Calculated properties

At the G0W0@ωB97X-D3(BJ)//ωB97X-D3(BJ) level, gaseous ClF2 (name: chlorine difluoride) (remark: not checked against measurements) shows a vertical ionization energy from occupied level 7 (counted from the HOMO, degenerate levels as one) of 16.2 eV, a vertical ionization energy from occupied level 8 (counted from the HOMO, degenerate levels as one) of 16.5 eV, a vertical ionization energy from occupied level 9 (counted from the HOMO, degenerate levels as one) of 17.2 eV, a vertical ionization energy from occupied level 10 (counted from the HOMO, degenerate levels as one) of 17.9 eV, a vertical ionization energy from occupied level 11 (counted from the HOMO, degenerate levels as one) of 19.2 eV and a vertical ionization energy from occupied level 12 (counted from the HOMO, degenerate levels as one) of 19.7 eV.